Computed values

| crystal | symmetry | functional | r2SCAN coherence fraction κC/(κP + κC) at room temperature [%] | κL,max/κL,min at room temperature (r2SCAN, BTE) | lattice thermal conductivity along the least conductive direction at room temperature (BTE, r2SCAN) [W/mK] | mean relative phonon linewidth at room temperature (r2SCAN) [%] | BTE-calculated mean phonon thermal conductivity κph at room temperature using the r²SCAN functional [W/mK] | measured |
|---|---|---|---|---|---|---|---|---|
| scheelite-type BaWO4 | I41/a | Boltzmann equation in r2SCAN | 8.60 | 1.19 | 2.22 | 2.5 | 2.49 | thermal conductivity 3 W/(m K) (single crystal, 298 K) |